DFT results

formula & space group & system & observed & method & remark & result \\
\hline
TaP & I41md, tetragonal & -3% strain applied along the [100] axis & - & PET-OMAD-S (machine-learned potential) & - & average volume per atom 15 A^3/atom \\
MnFeNi6 & Cmmm, orthorhombic & +3% (001) biaxial strain & - & PBEsol & - & N(E) within ~0.4 eV of E_F 0.857 states/eV per atom; spin polarization ratio near the Fermi energy -23.10 %; max. atomic spin moment m_s 3.175 μ_B; strain energy 14.80 meV atom⁻¹; average in-plane stress (tensile positive) 6.885 GPa \\
In3PAs2 & P3m1 & -1% uniaxial strain along [0001] & - & PBE & - & cell parameter a 4.332 Å; unit cell dimension c 10.49 Å; mass per unit volume 5.119 g/cm^3; average nearest-neighbor distance 2.624 Å; min. As–1NN distance 2.657 Å; distance from arsenic to the furthest atom in its first coordination sphere 2.665 Å \\
rock-salt MgSe & Fm-3m & - & - & r2SCAN & without LO-TO splitting & top zone-centre optical mode 183 cm^-1 \\
ZnGeN2 & P-6m2, hexagonal & - & - & r2SCAN+rVV10 & - & N(E) within ~0.2 eV of E_F 0.371 states/eV per atom \\
Ru3Ir & Imm2 & +1.6% biaxial strain in the (100) plane & - & PBEsol & - & average volume per atom 14 A^3/atom \\
H2NbBiO6 & R-3, rhombohedral & - & - & SevenNet-l3i5 (machine-learned potential) & - & average volume per atom 10 A^3/atom \\
Mg3Zn3W2N8 & Pm, monoclinic & -1.5% (001) biaxial strain & - & PBEsol & - & calculated minimum direct band gap 3.143 eV \\
SnS & P-6m2, hexagonal & - & - & r2SCAN & - & softest optical mode frequency at q = 0 (negative if unstable) -158.4 cm^-1 \\
wurtzite CdTe & P63mc & -1% biaxial strain in the (0001) plane & - & Stillinger-Weber (force field) & - & strain energy 1.254 meV atom⁻¹; average in-plane stress (tensile positive) -0.591 GPa \\
YH2F & P4/mmm, tetragonal & P = 6 GPa & - & vdW-DF-C09 & - & average volume per atom 17 A^3/atom \\
PdIr3Ge4 & Pm, monoclinic & - & - & PBE & - & average volume per atom 16 A^3/atom \\
FeCoNi2 & R-3m, rhombohedral & -1.5% (0001) biaxial strain & - & r2SCAN & - & N(E) within ~0.2 eV of E_F 0.847 states/eV per atom; mean Fermi velocity ⟨v_F⟩ 3.711 10⁵ m/s; spin polarization ratio near the Fermi energy -69.52 %; max. atomic spin moment m_s 2.742 μ_B \\
Cu2AuIn & F-43m, cubic & - & - & PET-MAD-S 1.6 (machine-learned potential) & - & c11 102.5 GPa; c12 113.1 GPa; c44 25.51 GPa \\
TaGe2 & I4/mmm, tetragonal & +2% strain applied along the [100] axis & - & rev-vdW-DF2 & without LO-TO splitting & top zone-centre optical mode 217 cm^-1 \\
β-Nb2N & - & -3.6% biaxial strain parallel to (0001), zero out-of-plane strain & unstrained Nb2N (phase not stated): band gap = 0 eV (a metal, no gap) & LDA & - & calculated E_gap 0.0 eV \\
AuBS2 & P3m1, trigonal & - & - & r2SCAN & - & directionally averaged hole effective mass (harmonic mean) 0.735 m0 \\
CuInO2 & P4mm, tetragonal & - & - & SevenNet-l3i5 (machine-learned potential) & doubtful: it includes the strain energy of another functional's geometry & E_f -0.7 eV per atom \\
TlMnSnF7 & Cmcm, orthorhombic & - & - & r2SCAN & - & max. atomic spin moment m_s 4.630 μ_B \\
TiTa3Co8 & P-4m2, tetragonal & - & - & MACE-MPA-0 (machine-learned potential) & without LO-TO splitting & top zone-centre optical mode 349 cm^-1 \\
Sr3HfZrO7 & I4mm, tetragonal & - & - & PBE & - & calculated minimum direct band gap 3.551 eV \\
Hf3TiO8 & Pmm2 & - & - & PBE & - & directionally averaged hole effective mass (harmonic mean) 1.574 m0 \\
BaSnN3 & Pm-3m, cubic & - & - & PBE & - & cell parameter a 4.295 Å; mass per unit volume 6.248 g/cm^3; average nearest-neighbor distance 2.325 Å; min. N–1NN distance 2.147 Å; distance from nitrogen to the furthest atom in its first coordination sphere 2.147 Å \\
Co & Fm-3m & - & Debye temperature = 410 K (cubic) & PBEsol & - & elastic Debye temperature θ_D 534.1 K \\